First-principles data

Within HSE06 ΔSCF on r²SCAN+rVV10 geometries, a Si atom (bonded to 4 Cl) of intact adsorbed SiCl4 on beta-Si3N4 (10-10) (clean surface) (adsorption density 0.76 nm⁻²) (remark: not checked against measurements; at best metastable, as a reacted form is lower; less sure, as electrons probably drifted into a level that the hole pulls down) is found to have a ΔBE(Si 2p3/2) vs. gas-phase SiCl4 (reference Si bonded to 4 Cl) of 0.06 eV.
A Si atom (in H2ISi; bonded to 2 H and I, and to O of the surface) of reacted SiH2I2 (split into H2ISi (on O) and I (on In)) on bare bixbyite In2O3(111) (coverage 0.56 per nm²) was studied in r²SCAN ΔSCF on r²SCAN+rVV10 geometries (remark: not checked against measurements; other products may be lower), where its Si 2p3/2 BE shift relative to gas-phase SiH2I2 (Si bonded to 2 H and 2 I) equals -0.59 eV, its initial-state contribution to the Si 2p3/2 core-level shift relative to Si bonded to 2 H and 2 I in gas-phase SiH2I2 equals 0.18 eV and its core-hole screening contribution to the Si 2p3/2 BE shift (referenced to Si with 2 H and 2 I bonded neighbors in SiH2I2 vapor) equals -0.77 eV.
Within PBEsol ΔSCF on r²SCAN+rVV10 geometries, a Si atom (in C8H24GeO2SbSi2; bonded to 3 C and Sb; one of 2 alike) of the adsorbed product of the step O-Ge(OMe)3* + Sb(SiMe3)3 → O-Ge(OMe)2(Sb(SiMe3)2)* + SiMe3(OMe) (earlier: Ge(OMe)4 binds at O-H and loses OMe as MeOH) on α-cristobalite SiO2(101) with 4.9 single silanols per nm² (coverage 0.61 per nm²) (remark: not checked against measurements; the product may have lower forms; less sure, as electrons probably drifted into a level that the hole pulls down) is found to have a core-level Si 2p3/2 binding-energy shift (relative to Si bonded to 3 C and Sb in gaseous Sb(SiMe3)3) of 0.51 eV.
A Si atom (in Cl5Si2; bonded to 3 Cl and Si) of the adsorbed product of the step O-H* + Si2Cl6 → O-Si(SiCl3)Cl2* + HCl (SiCl3 = trichlorosilyl) on amorphous Al2O3 with 7.2 OH per nm² (coverage 0.90 per nm²) was studied in r²SCAN ΔSCF on r²SCAN+rVV10 geometries (remark: not checked against measurements; one small patch, and a learned potential made the glass; the surface is metastable, as it has a lower form; the product may have lower forms), where its Si 2p3/2 core-level shift with respect to Si bound to 3 Cl and another Si in gaseous Si2Cl6 equals -1.20 eV, its Si 2p3/2 BE shift due to initial-state effects (ref. Si bound to 3 Cl and Si in Si2Cl6 vapour) equals -0.47 eV and its final-state contribution to the Si 2p3/2 core-level shift relative to Si bonded to 3 Cl and Si in gas-phase Si2Cl6 equals -0.73 eV.
A Si atom (bonded to 2 H and 2 N, and to 4 Mo of the surface) of intact adsorbed SiH2(NHtBu)2 on bare Mo(110) (coverage 0.65 per nm²) was studied in PBEsol ΔSCF on r²SCAN+rVV10 geometries (remark: not checked against measurements; at best metastable, as a reacted form is lower), where its core-level Si 2p3/2 binding-energy shift (relative to Si bonded to 2 H and 2 N in gaseous SiH2(NHtBu)2, after adding the adsorbate-free surface's work function) equals -0.69 eV.
Within PBEsol ΔSCF on r²SCAN+rVV10 geometries, a Si atom (in SiH3; bonded to 3 H, and to O of the surface) of the adsorbed product of the step O-H* + SiH3(NiPr2) → O-SiH3* + HNiPr2 on OH-terminated 4H-SiC(0001) (one OH per surface Si atom) (adsorption density 1.02 nm⁻²) (remark: not checked against measurements; an idealized termination; the product may have lower forms) is found to have a ΔEB(Si 2p3/2) relative to gaseous SiH3(NiPr2) (reference Si bound to 3 H and N) of -0.19 eV.